Calculated properties

ordered Ga<sub>1.5</sub>Al<sub>0.5</sub>AsBi (Pm, monoclinic), -2% biaxial strain in the (001) plane by PBEsol => D(E) averaged from about 0.2 eV below to about 0.2 eV above E<sub>F</sub> 0.098 states/eV per atom
B11 ZrAg (P4/nmm) by r2SCAN => D(E) averaged from about 0.2 eV below to about 0.2 eV above E<sub>F</sub> 0.538 states/eV per atom, average Fermi velocity 5.054 10⁵ m/s, modulus of rigidity (Hill average) 51.16 GPa, polycrystalline Young's modulus (Hill) 133.7 GPa, elastic stiffness c11 158.7 GPa, elastic stiffness c12 92.79 GPa
Y<sub>2</sub>MnFeO<sub>6</sub> (yttrium manganese iron oxide) (P-6m2, hexagonal), at 4 GPa by r2SCAN (remark: not the ground state) => D(E) averaged from about 0.2 eV below to about 0.2 eV above E<sub>F</sub> 0.097 states/eV per atom, near-E<sub>F</sub> spin polarization 7.59 %, max. atomic spin moment m<sub>s</sub> 3.696 μB
Ti<sub>3</sub>AuC (titanium gold carbide) (Pm-3m, cubic) by PBEsol => D(E) averaged from about 0.2 eV below to about 0.2 eV above E<sub>F</sub> 0.489 states/eV per atom, modulus of rigidity (Hill average) 119.8 GPa, polycrystalline Young's modulus (Hill) 296.2 GPa, elastic stiffness c11 397.2 GPa, elastic stiffness c12 82.18 GPa, elastic stiffness c44 99.61 GPa
GePb<sub>7</sub> (P-43m, cubic) by AM05 => D(E) averaged from about 0.2 eV below to about 0.2 eV above E<sub>F</sub> 0.296 states/eV per atom
TiMo<sub>2</sub>CrB<sub>4</sub> (titanium molybdenum chromium boride) (Amm2, orthorhombic), +2% biaxial strain in the (100) plane, other dimensions held by PBEsol => D(E) averaged from about 0.2 eV below to about 0.2 eV above E<sub>F</sub> 0.547 states/eV per atom, near-E<sub>F</sub> spin polarization 18.12 %, max. atomic spin moment m<sub>s</sub> 0.807 μB
InBaH<sub>3</sub> (indium barium hydride) (Pm-3m, cubic), on the lattice of LiBaH3 by LDA => D(E) averaged from about 0.2 eV below to about 0.2 eV above E<sub>F</sub> 0.413 states/eV per atom
MoTiCr<sub>2</sub>N<sub>4</sub> (molybdenum titanium chromium nitride) (P2/m, monoclinic), on the lattice of HfTiCr2N4 by r2SCAN (remark: doubtful) => D(E) averaged from about 0.2 eV below to about 0.2 eV above E<sub>F</sub> 0.440 states/eV per atom, near-E<sub>F</sub> spin polarization 28.36 %, max. atomic spin moment m<sub>s</sub> 2.703 μB